## α-cristobalite SiO2(101) at 4.9 NH2/nm², etch step (*O)3Si(NH2) + HF(g) → (*O)2SiF(NH2) + *OH (HF breaking the Si-O back bond), 1.63 nm² slab model
rev-vdW-DF2//r2SCAN+rVV10 results
remark: r2SCAN+rVV10 missed its lab check on barriers; a higher saddle may lie on the way; the saddle covers only a later part of the step; the surface is metastable, as it has a lower form
activation energy from the adsorbed state: 1.40 eV
ETS (relative to separated reactants): 0.75 eV